Simulation summary

A (11-1) slab of InIrO4 (P2_1/c) (O-terminated, with O and O beneath) was studied in r²SCAN, where its surface energy per unit area equals 1.10 J m-2.

A (10-10) slab of InRu2O6 (P-3m1) (terminated by a half layer of O, with a half layer of O, a half layer of InRu2, a half layer of O, a half layer of O and 2 O beneath) was studied in r²SCAN, where its surface energy per unit area equals 1.29 J m-2.

Within r²SCAN, a (110) slab of spinel CuFeCr4S8 (terminated by a half layer of Cr2S4, with CuFeCr2S4 beneath) is found to have a surface energy per unit area of 0.95 J m-2.

Within r²SCAN, the (001) surface of LaNi2Sn2 (I4/mmm) (ending in half a plane of La over Sn) is found to have a surface energy per unit area of 0.99 J m-2.

The (20-1) surface of Sc5HfN4 (C2/m) (ending in half a plane of Sc over 2 N) was studied in r²SCAN, where its surface energy per unit area equals 2.08 J m-2.

Within r²SCAN, the (021) surface of MnCo6Al5 (Cmmm) (ending in half a plane of Al over Co, Al, Co, Al, Co and Mn) is found to have a surface energy per unit area of 2.69 J m-2.

Within r²SCAN, a (10-10) slab of WFe2 (P6_3/mmc) (W2Fe-terminated, with 2 Fe beneath) is found to have a surface energy per unit area of 2.95 J m-2.

A (010) slab of CoPd2Te2 (Ibam) (Te-terminated, with Pd beneath) was studied in r²SCAN, where its surface energy per unit area equals 0.29 J m-2.

A (10-11) slab of TiNbC2 (R-3m) (terminated by a half layer of Nb, with C beneath) was studied in r²SCAN, where its surface energy per unit area equals 2.98 J m-2.

Within r2SCAN+U, the (10-2) surface of Cs2Cr(SO4)2·6H2O (P21/c) (ending in 2 H over O) is found to have a surface energy per unit area of 0.21 J m-2.

Within r²SCAN, a (001) slab of orthorhombic GdTiO3 (terminated by 2 O, with O beneath) is found to have a surface energy per unit area of 1.37 J m-2.

A (101) slab of BaAu2Al (Pnma) (Au-terminated, with Ba and Au beneath) was studied in r²SCAN, where its surface energy per unit area equals 0.78 J m-2.

Within r²SCAN, the (110) surface of Ca2Pt2Al (C2/c) (ending in Ca over Pt) is found to have a surface energy per unit area of 1.03 J m-2.

The (010) surface of Rb2SnAs2 (Ibam) (ending in Rb over As) was studied in r2SCAN+rVV10, where its surface energy per unit area equals 0.24 J m-2.

A (001) slab of C6H12N2O6P2Zn2 (P2_1/c) (Zn-terminated, with O beneath) was studied in r2SCAN+rVV10, where its surface energy per unit area equals 0.74 J m-2.

Within r2SCAN+rVV10, a (010) slab of Al(OH)2Br·2H2O (C2/c) (terminated by 2 H, with 2 O beneath) is found to have a surface energy per unit area of 0.32 J m-2.